Simulation summary

When the (001) surface of AlTc3Mo2W in P4/mmm, tetragonal is calculated with r²SCAN, the surface energy per unit area is 2.60 J m⁻².
We ran r²SCAN on the (103) surface of W2Sr3O7 in I4/mmm, tetragonal (remark: perhaps lowered by a distortion) and found that its surface energy per unit area is 1.07 J m⁻².
We ran r²SCAN on the (012) surface of Y2Si2O7 in P21/m and found that its surface energy per unit area is 1.22 J m⁻².
When the (201) surface of Al4Ge3O12 in C2/m is calculated with r²SCAN, the surface energy per unit area is 1.21 J m⁻².
When the (0001) surface of CuAgP2S2 in P31, trigonal is calculated with r²SCAN (remark: may be polar), the surface energy per unit area is 0.53 J m⁻².
When the (100) surface of Ta2ZnCuCaN5 in Cc, monoclinic is calculated with r²SCAN, the surface energy per unit area is 0.92 J m⁻².
When the (001) surface of Ge3P5 in Cm, monoclinic is calculated with r²SCAN, the surface energy per unit area is 0.03 J m⁻².
We ran r²SCAN on the (211) surface of ZnCdGe2P4 in I-4, tetragonal and found that its surface energy per unit area is 0.88 J m⁻².
When the (110) surface of GeTe2 in Fdd2, orthorhombic is calculated with r²SCAN, the surface energy per unit area is 0.20 J m⁻².
We ran r²SCAN on the (110) surface of Ag2MgGeS4 in Pc and found that its surface energy per unit area is 0.35 J m⁻².
When the (112) surface of VTlCl6 in C2/c, monoclinic is calculated with r2SCAN+rVV10, the surface energy per unit area is 0.23 J m⁻².
When the (100) surface of AcP in Fm-3m, cubic is calculated with r²SCAN, the surface energy per unit area is 0.63 J m⁻².
We ran r²SCAN on the (221) surface of TiNbRu2 in Fm-3m and found that its surface energy per unit area is 2.49 J m⁻².
When the (10-11) surface of HoV6Sn6 in P6/mmm is calculated with r²SCAN, the surface energy per unit area is 1.52 J m⁻².
We ran r²SCAN on the (119) surface of Ag10In6P7 in P-4m2 and found that its surface energy per unit area is 0.69 J m⁻².
We ran r²SCAN on the (001) surface of TaZrPbTlO6 in Aem2, orthorhombic and found that its surface energy per unit area is 0.86 J m⁻².
We ran r²SCAN on the (311) surface of AuCd2Zn in Fm-3m (remark: perhaps lowered by a distortion) and found that its surface energy per unit area is 0.38 J m⁻².
We ran r²SCAN on the (0001) surface of Si2B7P7 in R3m, rhombohedral (remark: may be polar) and found that its surface energy per unit area is 1.92 J m⁻².
We ran r²SCAN on the (103) surface of HgCuZr2Hf2 in P4/mmm, tetragonal and found that its surface energy per unit area is 1.69 J m⁻².
When the (103) surface of AlGaMn2Si2 in P4mm, tetragonal (no spin) is calculated with r²SCAN (remark: may be polar), the surface energy per unit area is 2.16 J m⁻².
We ran r²SCAN on the (100) surface of Sr7LaPt2 in Cmmm and found that its surface energy per unit area is 0.35 J m⁻².
When the (911) surface of Sr6CaBi2F10 in Cmmm is calculated with r²SCAN, the surface energy per unit area is 0.50 J m⁻².
When the (0001) surface of TiGa2SrN4 in P3121, trigonal (another cut) is calculated with r²SCAN (remark: may be polar), the surface energy per unit area is 2.04 J m⁻².
We ran r2SCAN+rVV10 on the (0001) surface of SbB3N3 in P3, trigonal and found that its surface energy per unit area is 0.12 J m⁻².